DFT results

compound; case; functional; remark; log10 of the reaction rate per free site in s⁻¹ from the gas at 1 Torr and 100 °C; log10 of the reaction rate per free site in s⁻¹ from the gas at 1 Torr and 200 °C; log10 of the reaction rate per free site in s⁻¹ from the gas at 1 Torr and 300 °C; log10 of the reaction rate per free site in s⁻¹ from the gas at 1 Torr and 400 °C; common logarithm of the rate constant in s⁻¹ for the adsorbed reactant to cross the barrier at 100 °C; common logarithm of the rate constant in s⁻¹ for the adsorbed reactant to cross the barrier at 200 °C
hydroxylated (101) surface of α-cristobalite SiO₂, 4.9 OH nm⁻², all single silanols; "reaction O-Mo(NtBu)2(NMe2)* + NH3 → O-Mo(NtBu)2(NH2)* + HNMe2 (co-reactant's ligand exchange; following O-H* + Mo(NtBu)2(NMe2)2 → O-Mo(NtBu)2(NMe2)* + HNMe2; the grafted Mo is bonded to one O of the surface), 1.63 nm² slab cell"; transition-state theory on ωB97M-V//r2SCAN+rVV10; "r2SCAN+rVV10 missed its lab check on barriers; a higher saddle may lie on the way; a lower path may exist"; -4.9; -3.5; -2.5; -1.9; -1.5; 1.3